Simulation summary

When cubic CuInCr<sub>4</sub>Se<sub>8</sub> (F-43m, #216) (temperature: 300 K) is calculated with r2SCAN, the third-order force as a percentage of the second-order force for classical thermal displacements is 17, the four-phonon share of heat-carrying phonon scattering in per cent is 7 and the wave-like tunneling share of κ<sub>L</sub> in percent is 3. When Zn2SiO4 (I-42d) (at 300 K) is calculated with r2SCAN, the third-order force as a percentage of the second-order force for classical thermal displacements is 15, the four-phonon share of heat-carrying phonon scattering in per cent is 6 and the wave-like tunneling share of κ<sub>L</sub> in percent is 2. We ran r2SCAN on trigonal BaAlGeH (P3m1, #156) (temperature: 300 K) and found that its third-order force as a percentage of the second-order force for classical thermal displacements is 20, its four-phonon share of heat-carrying phonon scattering in per cent is 9 and its wave-like tunneling share of κ<sub>L</sub> in percent is 0.00. We ran r2SCAN on monoclinic RbEu(SO<sub>4</sub>)<sub>2</sub> (C2/c, #15) (temperature: 300 K) and found that its third-order force as a percentage of the second-order force for classical thermal displacements is 13, its four-phonon share of heat-carrying phonon scattering in per cent is 13 and its wave-like tunneling share of κ<sub>L</sub> in percent is 18. When monoclinic Y<sub>3</sub>ONSe<sub>2</sub> (C2/m, #12) (temperature: 300 K) is calculated with r2SCAN, the third-order force as a percentage of the second-order force for classical thermal displacements is 15, the four-phonon share of heat-carrying phonon scattering in per cent is 10 and the wave-like tunneling share of κ<sub>L</sub> in percent is 4. We ran r2SCAN on monoclinic Ag<sub>2</sub>CoCr<sub>2</sub>S<sub>6</sub> (C2/m, #12) (temperature: 600 K) and found that its third-order force as a percentage of the second-order force for classical thermal displacements is 25, its four-phonon share of heat-carrying phonon scattering in per cent is 28 and its wave-like tunneling share of κ<sub>L</sub> in percent is 8. When 24R-SiC (temperature: 300 K) is calculated with r2SCAN, the third-order force as a percentage of the second-order force for classical thermal displacements is 11, the four-phonon share of heat-carrying phonon scattering in per cent is 1 and the wave-like tunneling share of κ<sub>L</sub> in percent is 0.00. We ran r2SCAN+U on tetragonal Mg<sub>14</sub>ZnCoO<sub>16</sub> (P4/mmm, #123) (temperature: 300 K) and found that its third-order force as a percentage of the second-order force for classical thermal displacements is 13 and its four-phonon share of heat-carrying phonon scattering in per cent is 6. When orthorhombic Cs<sub>2</sub>AgVS<sub>4</sub> (Fddd, #70) (temperature: 300 K) is calculated with r2SCAN+rVV10, the third-order force as a percentage of the second-order force for classical thermal displacements is 21, the four-phonon share of heat-carrying phonon scattering in per cent is 29 and the wave-like tunneling share of κ<sub>L</sub> in percent is 26. We ran r2SCAN+rVV10 on defect chalcopyrite ZnIn<sub>2</sub>Te<sub>4</sub> (temperature: 300 K) and found that its third-order force as a percentage of the second-order force for classical thermal displacements is 20, its four-phonon share of heat-carrying phonon scattering in per cent is 10 and its wave-like tunneling share of κ<sub>L</sub> in percent is 1. We ran r2SCAN on orthorhombic Cu<sub>2</sub>HgSnS<sub>4</sub> (Pmn2<sub>1</sub>, #31) (temperature: 300 K) and found that its third-order force as a percentage of the second-order force for classical thermal displacements is 25, its four-phonon share of heat-carrying phonon scattering in per cent is 24 and its wave-like tunneling share of κ<sub>L</sub> in percent is 6. We ran r2SCAN+rVV10 on RbCl (Pm-3m) (at 300 K) and found that its third-order force as a percentage of the second-order force for classical thermal displacements is 25, its four-phonon share of heat-carrying phonon scattering in per cent is 24 and its wave-like tunneling share of κ<sub>L</sub> in percent is 4. When tetragonal ordered Cd<sub>0.5</sub>Zn<sub>0.5</sub>S (P-4m2, #115) (temperature: 300 K) is calculated with r2SCAN, the third-order force as a percentage of the second-order force for classical thermal displacements is 21, the four-phonon share of heat-carrying phonon scattering in per cent is 23 and the wave-like tunneling share of κ<sub>L</sub> in percent is 0.00. We ran r2SCAN+rVV10 on RbMgI3 (Pnma) (at 300 K) and found that its third-order force as a percentage of the second-order force for classical thermal displacements is 25, its four-phonon share of heat-carrying phonon scattering in per cent is 12 and its wave-like tunneling share of κ<sub>L</sub> in percent is 23. When rhombohedral P<sub>2</sub>TeSe<sub>6</sub> (R3, #146) (temperature: 300 K) is calculated with r2SCAN+rVV10, the third-order force as a percentage of the second-order force for classical thermal displacements is 17, the four-phonon share of heat-carrying phonon scattering in per cent is 9 and the wave-like tunneling share of κ<sub>L</sub> in percent is 8. When tetragonal Hf<sub>2</sub>Si (I4/mcm, #140) (temperature: 600 K) is calculated with r2SCAN, the third-order force as a percentage of the second-order force for classical thermal displacements is 15, the four-phonon share of heat-carrying phonon scattering in per cent is 29 and the wave-like tunneling share of κ<sub>L</sub> in percent is 0.00.